First-principles data

1. ZrS3, Cl substituting for S (3-fold site) in a sheet, 4.17% Cl: HSEsol (remark: doubtful: the k-mesh, or the interpolation on it, may be too coarse) WF 5.96 eV
2. CoRuPt2Ni3 (Imm2, No. 44): PET-OMat-S (machine-learned potential) G_VRH 94.55 GPa, VRH-averaged elastic modulus E 246.8 GPa, largest normal-mode wavenumber at the simulation cell's Brillouin-zone center 239.7 cm^-1, enthalpy of mixing ΔH_mix from the Imm2 end members CoPt3Ni3 and CoRu3Ni3 3.114 meV atom⁻¹, VRH Poisson's ratio 0.305, longitudinal sound velocity vl (polycrystalline) 4.994 km/s
3. CoNi2Cu (P4/mmm, No. 123): DFT (LDA) calculated band gap Eg 0.00 eV
4. TaSn2PtSe8 (P3m1, No. 156): optB86b-vdW density of states within about 0.4 eV of the Fermi energy 0.229 states/eV per atom
5. Ga4TeS3 (Cm, No. 8), free-standing 2D crystal, 1 layer: TASK (remark: doubtful) valence band maximum below the vacuum level 5.41 eV
6. NaAuO2 (Cmcm, No. 63): SevenNet-0 (machine-learned potential) volume 15.9 Å³ per atom
7. RbHgTlCl6(11-20) (P312, No. 149), 13.6 Å film: DFT-HSE06 (remark: doubtful: it includes the strain energy of another functional's geometry) surface formation energy 0.03 J/m²
8. TiNbAl6 (P4/mmm): AM05 (remark: doubtful: it includes the strain energy of another functional's geometry) enthalpy of mixing ΔH_mix from the Pm-3m end members TiAl3 and NbAl3 0.167 meV atom⁻¹
9. TiWPt2Si4 (P4/mmm, No. 123), neutral Pt vacancy defect (next to 2 Pt, 8 Si and 4 W), 32-atom cell: r2SCAN+SOC density of states within about 0.4 eV of the Fermi energy 0.477 states/eV per atom
10. BaAu2AlSn (Cmme, No. 67), Si substituting for Sn, 1 in 6: DFT-PBEsol energy of substitution 0.63 eV
11. PdAuCuSn2, (11-20) film, about 9 Å thick (on the ordered crystal's own axes), with Sb for the outermost Sn: BEEF-vdW density of states within about 0.2 eV of the Fermi energy 0.377 states/eV per atom
12. Sn2SSe3 (Cm, No. 8), free-standing 2D crystal, 2 layers: r2SCAN+D3(BJ) calculated band gap Eg 1.06 eV
13. NiCuAl4 (P-3m1, No. 164): HSE03 density of states within about 0.2 eV of the Fermi energy 0.272 states/eV per atom
14. Cd2SnGeAs4 (I-42m, No. 121): HISS calculated band gap Eg 0.00 eV
15. Rh7Pt5 (C2/m, No. 12), Au substituting for Rh (next to 5 Pt and 7 Rh), 1 in 21: DFT-HSE06 density of states within about 0.4 eV of the Fermi energy 1.086 states/eV per atom
16. CaY2AlO (P4/mmm), neutral O vacancy, 30-atom cell: DFT-HSE06 density of states within about 0.4 eV of the Fermi energy 0.452 states/eV per atom